Computed values

ZnH₄C₄O₄ (space group C2, no. 5) was studied in r2SCAN, where its single-crystal elastic constant C44 equals 12.2 GPa, its single-crystal elastic constant C55 equals 20.4 GPa, its single-crystal elastic constant C66 equals 21.6 GPa, its single-crystal elastic constant C15 equals 22.3 GPa, its single-crystal elastic constant C25 equals 2.9 GPa and its single-crystal elastic constant C35 equals 16.0 GPa.
Within r2SCAN, Nd4O4Se3 (space group Amm2) is found to have a single-crystal elastic constant C44 of 48.6 GPa, a single-crystal elastic constant C55 of 8.9 GPa and a single-crystal elastic constant C66 of 51.8 GPa.
ZnCu₂SiTeS₃ (space group Cm, no. 8) was studied in r2SCAN, where its single-crystal elastic constant C11 equals 139 GPa, its single-crystal elastic constant C12 equals 36.5 GPa, its single-crystal elastic constant C13 equals 61.7 GPa, its single-crystal elastic constant C22 equals 121 GPa, its single-crystal elastic constant C23 equals 63.6 GPa and its single-crystal elastic constant C33 equals 106 GPa.
Within r2SCAN+rVV10 and r2SCAN, ordered Ba₃As₀.₅P₁.₅ (space group R3, no. 146) is found to have a single-crystal elastic constant C15 of 0.3 GPa.
Ho(CH₃ON)₂(HCO₂)₃ (space group C2, no. 5) was studied in r2SCAN, where its single-crystal elastic constant C46 equals 0.8 GPa.
Within r2SCAN, V₅CdTl₄O₁₅Cl (space group P4, no. 75) is found to have a single-crystal elastic constant C11 of 104 GPa, a single-crystal elastic constant C12 of 51.2 GPa, a single-crystal elastic constant C13 of 23.0 GPa, a single-crystal elastic constant C33 of 26.0 GPa, a single-crystal elastic constant C44 of 13.4 GPa and a single-crystal elastic constant C66 of 26.0 GPa.
Within r2SCAN, BaBPO5 (space group P3121) is found to have a single-crystal elastic constant C11 of 147 GPa, a single-crystal elastic constant C12 of 59.5 GPa, a single-crystal elastic constant C13 of 40.4 GPa, a single-crystal elastic constant C33 of 238 GPa, a single-crystal elastic constant C44 of 36.3 GPa and a single-crystal elastic constant C14 of 4.2 GPa.
MoV₂TaO₆ (space group R3, no. 146) was studied in r2SCAN+U and HSE06, where its single-crystal elastic constant C11 equals 261 GPa, its single-crystal elastic constant C12 equals 118 GPa, its single-crystal elastic constant C13 equals 158 GPa, its single-crystal elastic constant C33 equals 282 GPa, its single-crystal elastic constant C44 equals 118 GPa and its single-crystal elastic constant C14 equals -21.3 GPa.
Within r2SCAN, CrAg₃O₄F (space group P4̄3m, no. 215) is found to have a single-crystal elastic constant C11 of 82.5 GPa, a single-crystal elastic constant C12 of 73.6 GPa and a single-crystal elastic constant C44 of 7.7 GPa.
Within r2SCAN, Ga₈O₁₈B₄ (space group Cm, no. 8) is found to have a single-crystal elastic constant C11 of 207 GPa, a single-crystal elastic constant C12 of 112 GPa, a single-crystal elastic constant C13 of 102 GPa, a single-crystal elastic constant C22 of 347 GPa, a single-crystal elastic constant C23 of 104 GPa and a single-crystal elastic constant C33 of 175 GPa.
Within r2SCAN, Ga₂Se₂S (space group Cc, no. 9) is found to have a single-crystal elastic constant C44 of 22.5 GPa, a single-crystal elastic constant C55 of 21.4 GPa, a single-crystal elastic constant C66 of 22.6 GPa, a single-crystal elastic constant C15 of -3.9 GPa, a single-crystal elastic constant C25 of 0.1 GPa and a single-crystal elastic constant C35 of -5.6 GPa.
ScLa₃O₆ (space group Cmc2₁, no. 36) was studied in r2SCAN, where its single-crystal elastic constant C44 equals 37.9 GPa, its single-crystal elastic constant C55 equals 38.7 GPa and its single-crystal elastic constant C66 equals 37.4 GPa.